First-principles data

GdBi2O4Cl in P4/mmm (-3% biaxial strain in the (001) plane) was studied in MACE-MPA-0 (machine-learned potential), where its E(ε) − E(0) equals 22.01 meV per atom and its average in-plane stress (tensile positive) equals -6.943 GPa.